First-principles data

[r²SCAN+rVV10] CrPoI in C2/m: shear modulus μ = 14 GPa, Young's modulus = 35 GPa
[r2SCAN] Sr3AsP in R3c: shear modulus μ = 16 GPa, Young's modulus = 41 GPa
[r2SCAN] B2CO5 in Cmc2_1: shear modulus μ = 145 GPa, Young's modulus = 344 GPa
[r2SCAN] BaFe12O19 in P63mc: shear modulus μ = 76 GPa, Young's modulus = 197 GPa; vs observed: BaFe12O19 (P63/mmc): Young's modulus = 180 GPa (ceramic, 296 K, sintered magnet)
[r2SCAN] Ba5(BO3)3Cl in C222_1: shear modulus μ = 24 GPa, Young's modulus = 64 GPa
[r2SCAN] platinum digermanide in Fm-3m, spin-restricted: shear modulus μ = 11.5 GPa, Young's modulus = 33.5 GPa
[r²SCAN+rVV10] PbSn6GeS8 in Cm: shear modulus μ = 19 GPa, Young's modulus = 47 GPa
[r²SCAN+U] Cu3PdO4 in Pmmm: shear modulus μ = 31 GPa, Young's modulus = 88 GPa
[r2SCAN] La5Th8PuAm in P3m1: shear modulus μ = 27.2 GPa, Young's modulus = 65 GPa
[r2SCAN] NiAs-type titanium monoselenide: shear modulus μ = 69 GPa, Young's modulus = 162 GPa
[r2SCAN] SiB4CO6 in F-43m: shear modulus μ = 226 GPa, Young's modulus = 541 GPa
[r²SCAN+rVV10] FrHgSb in P6_3/mmc: shear modulus μ = 14 GPa, Young's modulus = 36 GPa
[r2SCAN] CoAl2 in P2_1/c: shear modulus μ = 66 GPa, Young's modulus = 173 GPa
[r2SCAN] Mn6MoO12 in R-3: shear modulus μ = 85 GPa, Young's modulus = 219 GPa
[r²SCAN+D4] Sc2I2Br in C2/m: shear modulus μ = 10 GPa, Young's modulus = 24 GPa
[r2SCAN] Ni11Ir in P-3m1: shear modulus μ = 109 GPa, Young's modulus = 283 GPa
[r2SCAN] Ti6N5 in C2/m: shear modulus μ = 161 GPa, Young's modulus = 397 GPa
[PBEsol] TiCrPt4 in Pmmm: shear modulus μ = 112 GPa, Young's modulus = 291 GPa
[r2SCAN] Ba2Ru3O8 in C2/m: shear modulus μ = 31 GPa, Young's modulus = 86 GPa
[r2SCAN] SrNiF6 in R-3: shear modulus μ = 10 GPa, Young's modulus = 28 GPa
[r²SCAN+U] PbCu2O3 in C2/c: shear modulus μ = 30 GPa, Young's modulus = 80 GPa
[PBEsol] RaTiF6 in F-43m: shear modulus μ = 5 GPa, Young's modulus = 14 GPa
[PBEsol] Ti5Co2ZnC5 in P4/mmm: shear modulus μ = 145 GPa, Young's modulus = 358 GPa
[r2SCAN] ordered Mg0.4Cd0.6S in Imm2: shear modulus μ = 19 GPa, Young's modulus = 51 GPa